Simulation summary

r2SCAN with HSE06 band edges run on ordered In₀.₁₂₅Ga₀.₈₇₅As (F-43m, No. 216), vacancy on the indium sublattice (V_In), in the growth that favours it most finished: E_f(q = -2, EF = E_VBM) = 3.50 eV, E_f(q = -3, EF = E_VBM) = 4.18 eV
r2SCAN+rVV10 with HSE06 band edges run on dibismuth tritelluride (C2/m, No. 12), antimony at the tellurium position (Sb_Te), site 4i at 0.43 0 0.14, in the growth that favours it most finished: E_f(q = +1, EF = E_VBM) = 0.44 eV, E_f(q = 0, EF = E_VBM) = 0.97 eV
r2SCAN with HSE06 band edges run on wurtzite boron monophosphide, interstitial hydrogen (Hᵢ), in the growth that favours it most (remark: further charges may be stable) finished: E_f(q = +1, EF = E_VBM) = 2.71 eV, E_f(q = 0, EF = E_VBM) = 3.47 eV, E_f(q = -1, EF = E_VBM) = 4.21 eV
r2SCAN+rVV10 with HSE06 band edges run on 2H-molybdenum(IV) selenide, molybdenum-on-selenium antisite (Mo_Se), in the growth that favours it most finished: E_f(q = +2, EF = E_VBM) = 3.53 eV, E_f(q = +1, EF = E_VBM) = 3.33 eV, E_f(q = 0, EF = E_VBM) = 3.63 eV, E_f(q = -2, EF = E_VBM) = 7.01 eV
r2SCAN with HSE06 band edges run on half-Heusler yttrium palladium bismuthide (F-43m, No. 216), antimony at the bismuth position (Sb_Bi), in the growth that favours it most finished: E_f(q = 0, EF = E_VBM) = -0.05 eV
r2SCAN with HSE06 band edges run on calcium indium oxide (Fd-3m, No. 227), chlorine at the oxygen position (Cl_O), in the growth that favours it most finished: E_f(q = +1, EF = E_VBM) = -1.69 eV, E_f(q = 0, EF = E_VBM) = 1.82 eV
r2SCAN with HSE06 band edges run on NbLaNaKO₅ (P4/nmm, No. 129), magnesium at the sodium position (Mg_Na), in the growth that favours it most (remark: further charges may be stable) finished: E_f(q = +1, EF = E_VBM) = -3.40 eV, E_f(q = 0, EF = E_VBM) = 0.62 eV
r2SCAN with HSE06 band edges run on SrMgB2O5 (P21/c), Li on Mg's site, in the growth that favours it most (remark: further charges may be stable) finished: E_f(q = 0, EF = E_VBM) = 1.47 eV, E_f(q = -1, EF = E_VBM) = 3.37 eV
r2SCAN with HSE06 band edges run on MgZn2O3 (Imm2), interstitial H, in the growth that favours it most finished: E_f(q = +1, EF = E_VBM) = -0.89 eV, E_f(q = 0, EF = E_VBM) = 2.25 eV, E_f(q = -1, EF = E_VBM) = 5.71 eV
r2SCAN with HSE06 band edges run on zircon-type bismuth vanadium tetraoxide, vacancy on the oxygen sublattice (v_O), in the growth that favours it most (remark: further charges may be stable) finished: E_f(q = +2, EF = E_VBM) = -3.25 eV, E_f(q = +1, EF = E_VBM) = -0.57 eV, E_f(q = 0, EF = E_VBM) = 2.55 eV
r2SCAN with HSE06 band edges run on Ba4Nb2TeO12 (R3m), interstitial H, in the growth that favours it most finished: E_f(q = +1, EF = E_VBM) = -2.06 eV, E_f(q = 0, EF = E_VBM) = 1.27 eV, E_f(q = -1, EF = E_VBM) = 3.49 eV
r2SCAN with HSE06 band edges run on AgAlO2 (P63/mmc), Cl on O's site, in equilibrium with the phases into which the crystal would decompose (remark: further charges may be stable) finished: E_f(q = +1, EF = E_VBM) = 2.30 eV, E_f(q = 0, EF = E_VBM) = 5.07 eV
r2SCAN with HSE06 band edges run on AlGaAg₂S₄ (I-4, No. 82), vacancy on the aluminum sublattice (V_Al), in the growth that favours it most finished: E_f(q = -3, EF = E_VBM) = 6.78 eV
r2SCAN with HSE06 band edges run on trirutile-type magnesium ditantalate, vacancy on the tantalum sublattice (V_Ta), in the growth that favours it most (remark: further charges may be stable) finished: E_f(q = -5, EF = E_VBM) = 15.35 eV
r2SCAN with HSE06 band edges run on ZnBiO₃ (R3, No. 146), vacancy on the oxygen sublattice (V_O), site 9b at 0.01 0.31 0.88, in equilibrium with the phases into which the crystal would decompose (remark: further charges may be stable) finished: E_f(q = +2, EF = E_VBM) = -0.60 eV, E_f(q = 0, EF = E_VBM) = 0.91 eV, E_f(q = -1, EF = E_VBM) = 2.11 eV, E_f(q = -2, EF = E_VBM) = 3.12 eV
r2SCAN with HSE06 band edges run on β-Al₂Ca₃N₄, oxygen at the nitrogen position (O_N), site 8f at 0.16 0.07 0.58, in the growth that favours it most finished: E_f(q = +1, EF = E_VBM) = -1.30 eV, E_f(q = 0, EF = E_VBM) = 2.39 eV, E_f(q = -1, EF = E_VBM) = 6.88 eV